We ran rigid-ion Morse (force field) on SrCa5O6 [C2/m] and found that its V/N is 14 Å³ per atom.

We ran r²SCAN+SOC on the (101) surface plane of PdTl<sub>2</sub> [#140] (4.4 Å film) and found that its WF is 4.0 eV.